DFT results

r²SCAN predicts that a neutral vacant oxygen site (site 1 of 2) in monoclinic HCrO$_2$ in Cc (cell size N$_{atoms}$ = 32) has an average outward relaxation of the first-neighbor shell around the defect of -1.175 Å and a largest displacement of a host atom of 1.179 Å.

PET-OMat-S (machine-learned potential) gives a silver-for-magnesium substitution (10-fold site) in orthorhombic SrMg$_5$Zn$_2$ in Immm (1/15 substitution) an energy of substitution of -0.34 eV.

MACE-MPA-0 (machine-learned potential) predicts that the (010) surface of TiV2WN2 in Imm2 (8.4 Å film) has an E$_{surf}$ of 1.85 J/m².

r2SCAN+SOC predicts that Hf substituting for Ti in TiNbCo6 in Fm-3m (1 in 4) has an energy of substitution of 0.22 eV.

r²SCAN gives tetragonal Nb$_3$Ru$_4$Cu(100) in I4/mmm (d$_{slab}$ = 11.0 Å) an E$_{vac}$ − E$_F$ of 4.55 eV.

HSE predicts that tetragonal Hf$_5$NbFe$_4$(101) in P4/mmm (d$_{slab}$ = 12.2 Å) has an E$_{vac}$ − E$_F$ of 3.83 eV.

r²SCAN gives a (010)-oriented surface of monoclinic NbP$_2$ (niobium diphosphide) in C2/m (d$_{slab}$ = 9.7 Å) a computed bandgap of 0.00 eV.

HSE gives a neutral sulfur-on-cadmium antisite defect (site 3 of 4) in monoclinic MgCd$_4$ZnS$_6$ in Pm (cell size N$_{atoms}$ = 24) a computed max. energy gap near E$_F$ of 2.012 eV and a computed occupied-unoccupied gap of 2.012 eV.

PET-MAD-S 1.6 (machine-learned potential) predicts that a neutral Y interstitial in YZrAs in I4/mmm (30-atom cell, from the pure elements) has a formation energy of 4.92 eV.

MACE-MPA-0 (machine-learned potential) gives trigonal LaCu$_2$InO$_4$ in P$\bar{3}$m1 a C$_{44}$ of 16.24 GPa, a Poisson's ratio (Voigt–Reuss–Hill average) of 0.382, an isotropic aggregate V$_P$ of 5.048 km/s, a S-wave velocity of the polycrystalline material of 2.210 km/s and a Debye temperature from elastic wave velocities of 291.4 K.

GGA-PBEsol predicts that a bismuth atom occupying a germanium lattice site in GeLi2S4Zn in Pc, no. 7 (substituted fraction x = 1/4) has a total magnetization of the cell of 1 μB and a highest spin magnetic moment among all atomic sites of 0.155 μB.

LDA gives a lithium-for-nickel substitution in epsilon-FeSi-type nickel monosilicide (1/16 substitution) a mean density of states in a window of roughly ±0.4 eV centred on E$_F$ of 0.377 states/eV per atom.

GGA-PBEsol gives monoclinic GeSi$_8$C in Cm a computed bandgap of 0.00 eV.

HSE predicts that a (100)-oriented surface of monoclinic HfO$_2$ (hafnium dioxide) in C2/m (d$_{slab}$ = 7.7 Å) has an E$_{vac}$ − E$_{CBM}$ of 2.56 eV. In experiments on HfO2 (phase not stated), the electron affinity is 2.7 eV.

r2SCAN+D3(BJ) gives a neutral vacant tantalum site in trigonal TaSn$_3$S$_2$Se$_6$ in P3m1 (48-atom cell, μ$_i$ = μ$_i$(pure element)) a formation energy of 2.82 eV.

r2SCAN+rVV10 predicts that a molybdenum-for-ruthenium substitution in TiSi2-type RuAl$_2$ (1/8 substitution) has an energy of substitution of 2.45 eV.